Computed values

We ran r²SCAN on Co4 Ga2 La1 Y2 (space group C2/m) (+2.25% uniaxial strain along [001], other dimensions held) and found that its ⟨dNN⟩ is 2.566 angstrom, its d_min(La–first shell) is 2.681 angstrom and its longest La–X distance (X = first-shell neighbor) is 2.681 angstrom.